Calculated properties

Compound & Case & Method & Remark & Defect level (+2/+1) above E$_{V}$ of 4H-SiC [eV] \\
\hline
Si on C's site near the interface of nitrided SiO2 on the polar faces of 4H-SiC & 6.4 Å into the 4H-SiC from interface 1, the Si face, (0001), of 4H-SiC against nitrided SiO2, at a site bonded to 4 Si & DFT-r2SCAN & one site in one model; one charge is only metastable; the same calculation in HSE06 missed its lab check & -0.27 \\